Within r²SCAN, an Yb3Si5/F-terminated diamond(001) Schottky contact is found to have a specific interface energy γ_i of -3.23 J m⁻².